DFT results

[HSE06] Cu2PtMn (P4/mmm), at 5 GPa: density of states within about 0.2 eV of the Fermi level = 0.156 states/eV per atom, spin polarisation near the Fermi level = -6.63 %, largest spin moment on one atom = 4.313 μB